First-principles data

## low-density non-crystalline InGaZnO4 (mass density 5.53 g/cm³), O atom (of a hydroxyl; neighbours Ga at 2.12 Å (which has 5 O), In at 2.23 Å (6 O), In at 2.27 Å (5 O); H at 0.964 Å; 0.96 Å from the defect) at interstitial H (charge +1; as a hydroxyl; nearest metals In at 2.6 Å, Ga at 2.6 Å, In at 3.0 Å, Ga at 3.0 Å and Zn at 3.5 Å)
r2SCAN results
remark: not checked against measurements; a learned potential made the glass; includes a lasting rearrangement of the glass; without the cell's charged background, about 0.2 eV higher per unit of positive charge; with the core hole its sign may differ
initial-state contribution to the O 1s binding energy shift from the average over O atoms in the defect-free film: 0.65 eV
defect-induced initial-state shift in the O 1s binding energy of the same atom: 1.05 eV

## non-crystalline In-Ga oxide of metal composition In:Ga = 1:5, O atom (bonded to 3 Ga; 3.27 Å from the defect) at interstitial H (charge +1; as a hydroxyl; nearest metals Ga at 2.4 Å, Ga at 2.6 Å, In at 2.7 Å, Ga at 2.9 Å and Ga at 3.6 Å)
r2SCAN results
remark: not checked against measurements; a learned potential made the glass; without the cell's charged background, about 0.2 eV higher per unit of positive charge; with the core hole its sign may differ
initial-state contribution to the O 1s binding energy shift from the average over O atoms in the defect-free film: 0.45 eV
defect-induced initial-state shift in the O 1s binding energy of the same atom: 0.12 eV

## amorphous 1:1:4 indium-gallium-zinc oxide, O atom (bonded to 1 In, 1 Ga and 1 Zn; to 2 In, 1 Ga and 1 Zn without the defect; 2.28 Å from the defect) at an O vacancy (charge +2; the missing O was bonded to 1 In, 1 Ga and 2 Zn; nearest metals Zn at 1.7 Å, Zn at 2.1 Å, Ga at 2.3 Å, In at 2.7 Å and Zn at 3.1 Å)
r2SCAN results
remark: not checked against measurements; a learned potential made the glass; without the cell's charged background, about 0.2 eV higher per unit of positive charge; with the core hole its sign may differ
initial-state contribution to the O 1s binding energy shift from the average over O atoms in the defect-free film: 0.28 eV
defect-induced initial-state shift in the O 1s binding energy of the same atom: 0.07 eV

## non-crystalline In-Zn oxide of metal composition In:Zn = 1:1, O atom (of a hydroxyl; neighbours Zn at 1.97 Å (which has 4 O), Zn at 2.06 Å (4 O), Zn at 2.46 Å (5 O); H at 1.024 Å; 1.02 Å from the defect) at interstitial H (charge +1; as a hydroxyl; nearest metals Zn at 2.2 Å, Zn at 2.3 Å, In at 2.4 Å, Zn at 2.8 Å and In at 2.9 Å)
r2SCAN results
remark: not checked against measurements; a learned potential made the glass; without the cell's charged background, about 0.2 eV higher per unit of positive charge; with the core hole its sign may differ
initial-state contribution to the O 1s binding energy shift from the average over O atoms in the defect-free film: 0.15 eV
defect-induced initial-state shift in the O 1s binding energy of the same atom: 0.51 eV

## amorphous In-Ga-Zn oxide (In:Ga:Zn = 2:1:1), O atom (bonded to 2 In and 1 Zn; 3.72 Å from the defect) at an O vacancy holding one H (charge +1; as H on metal; the missing O was bonded to 1 In, 1 Ga and 1 Zn; nearest metals Ga at 1.7 Å, Zn at 2.1 Å, In at 2.1 Å, In at 3.6 Å and In at 3.8 Å)
r2SCAN results
remark: not checked against measurements; a learned potential made the glass; without the cell's charged background, about 0.2 eV higher per unit of positive charge; with the core hole its sign may differ
initial-state contribution to the O 1s binding energy shift from the average over O atoms in the defect-free film: 0.02 eV
defect-induced initial-state shift in the O 1s binding energy of the same atom: 0.24 eV

## amorphous 1:3:2 indium-gallium-zinc oxide, O atom (bonded to 2 Ga and 1 Zn; 3.44 Å from the defect) at interstitial H (charge -1; as a hydroxyl; nearest metals Zn at 2.2 Å, Ga at 2.5 Å, Ga at 2.7 Å, In at 2.8 Å and Ga at 3.0 Å)
r2SCAN results
remark: not checked against measurements; a learned potential made the glass; it may ionize in a larger cell; metals trap two of the electrons, and in HSE06 such forms are almost never as stable as charge +1; includes a lasting rearrangement of the glass; without the cell's charged background, about 0.2 eV higher per unit of positive charge; with the core hole its sign may differ
initial-state contribution to the O 1s binding energy shift from the average over O atoms in the defect-free film: -0.06 eV
defect-induced initial-state shift in the O 1s binding energy of the same atom: 0.08 eV

## amorphous 4:1:1 indium-gallium-zinc oxide, O atom (bonded to 3 In and 1 Zn; 3.86 Å from the defect) at interstitial H (charge -1; as H on metal; nearest metals In at 1.8 Å, In at 2.1 Å, Zn at 2.2 Å, Zn at 2.8 Å and Ga at 3.0 Å)
r2SCAN results
remark: not checked against measurements; a learned potential made the glass; the structure isn't a minimum in HSE06; usually not the lowest form at this charge; without the cell's charged background, about 0.2 eV higher per unit of positive charge; with the core hole its sign may differ
initial-state contribution to the O 1s binding energy shift from the average over O atoms in the defect-free film: 0.12 eV
defect-induced initial-state shift in the O 1s binding energy of the same atom: 0.02 eV

## non-crystalline Ga-Zn oxide of metal composition Ga:Zn = 1:1, O atom (bonded to 2 Ga and 1 Zn; to 2 Ga and 2 Zn without the defect; 3.58 Å from the defect) at interstitial H (charge -1; as a hydroxyl; nearest metals Ga at 2.4 Å, Zn at 2.4 Å, Zn at 2.7 Å, Zn at 3.1 Å and Zn at 3.2 Å)
r2SCAN results
remark: not checked against measurements; a learned potential made the glass; metals trap two of the electrons, and in HSE06 such forms are almost never as stable as charge +1; includes a lasting rearrangement of the glass; without the cell's charged background, about 0.2 eV higher per unit of positive charge; with the core hole its sign may differ
initial-state contribution to the O 1s binding energy shift from the average over O atoms in the defect-free film: -0.37 eV
defect-induced initial-state shift in the O 1s binding energy of the same atom: 0.05 eV